Calculated properties

Q: What does r2SCAN+U+rVV10 give for Rb₃V₂Br₉ (P6₃/mmc, no. 194)?
A: The shear modulus is 6.5 GPa, the Young's modulus is 17.3 GPa, the Poisson ratio is 0.33, the density is 4.15 g/cm³, the hydrostatic bulk modulus is 17.4 GPa and the universal anisotropy index is 2.6.

Task: estimate the r²SCAN result for Ba₃SrTe₂O₉ (P3̄m1, no. 164).
Answer: interband ε2 (0.5 eV) 9.0, interband ε2 (0.75 eV) 6.7, interband ε2 (1 eV) 6.6, interband ε2 (1.25 eV) 6.3, interband ε2 (1.5 eV) 4.3 and interband ε2 (2 eV) 1.4

Q: What does r2SCAN+rVV10 give for LaCeBr6 (Amm2)?
A: The volume is 30.4 Å³/atom.

Task: estimate the r2SCAN+U+rVV10 result for TlSnVI6 (P312).
Answer: mean spins with what they induce (V) 2 μB

Task: estimate the r²SCAN result for BaRh₂Zn (Pmmn, no. 59).
Answer: site moments (Rh) 0.17 μB

Task: estimate the r²SCAN result for TaAs (I4₁md, no. 109).
Answer: reflectance (450 nm) 45 %, reflectance (550 nm) 47 %, reflectance (633 nm) 48 % and reflectance (650 nm) 48 %

Task: estimate the r2SCAN+rVV10 result for Dy(NO3)3 (P21/c).
Answer: bulk over shear modulus 1.80, longitudinal sound speed 3.67 km/s, transverse sound speed 2.08 km/s, mean sound speed 2.31 km/s, Debye temperature 299 K and minimum lattice thermal conductivity 0.83 W/(m K)

Task: estimate the r2SCAN+rVV10 shifted to the HSE06 gap result for Cs₄MnS₄ (P4₂/nmc, no. 137).
Answer: calculated onset above band gap 0.13 eV, onset of direct absorption at 10 per μm 1.94 eV, direct absorption at 589 nm 12 per μm and efficiency of an ideal solar cell 0.5 μm thick by direct absorption 23.2 %

Task: estimate the r²SCAN result for Ru₂MoSi (P4/mmm, no. 123).
Answer: electrons per atom (filled shells, Ru 4d) 7.4, band centre from the Fermi level (filled shells, Ru 4d) -3.01 eV, electrons per atom (filled shells, Mo 4d) 5.0, band centre from the Fermi level (filled shells, Mo 4d) -2.67 eV, electrons per atom (filled shells, Si 3p) 2.6 and band centre from the Fermi level (filled shells, Si 3p) -5.01 eV

Task: estimate the r²SCAN result for Sc₃PbC (Pm3̄m, no. 221).
Answer: plasma frequency 2.93 eV, rms Fermi velocity 3.48 ×10⁵ m/s and resistivity times mean free path 20.1 ×10⁻¹⁶ Ω m²

Q: What does r²SCAN give for Pd₈Pt₂Cu (C2/m, no. 12)?
A: The mean Bader basin volume (Pd) is 14.7 Å³, the mean Bader basin volume (Pt) is 16.5 Å³ and the mean Bader basin volume (Cu) is 11.2 Å³.

Q: What does r²SCAN give for Ni2IrGe (P4/mmm)?
A: The site moments (Ni) is 0.45 μB and the site moments (Ir) is 0.10 μB.

Q: What does r²SCAN give for MoRh₃Ga₂ (P4/mmm, no. 123)?
A: The colour CIELAB (L*) is 80, the colour CIELAB (a*) is 3, the colour CIELAB (b*) is 0.00 and the colour CIELAB (C*) is 3.

Task: estimate the r²SCAN result for Eu₃Mg₅Ge₅ (Pnma, no. 62).
Answer: magnetisation 0.83 T and spin polarisation at Fermi level 59 %

Task: estimate the r2SCAN+rVV10 result for C₁₇H₂₀AlNS (P1̄, no. 2).
Answer: energy above hull 188 meV/atom, cohesive energy 4.80 eV/atom and density 1.29 g/cm³

Task: estimate the r2SCAN+rVV10 result for RbFePuSe₃ (P2₁/m, no. 11).
Answer: electrons per atom (filled shells, Rb 4p) 6.0, band centre from the valence band top (filled shells, Rb 4p) -11.34 eV, electrons per atom (filled shells, Fe 3d) 6.4, band centre from the valence band top (filled shells, Fe 3d) -3.38 eV, electrons per atom (filled shells, Pu 6d) 2.1 and electrons per atom (filled shells, Pu 5f) 5.3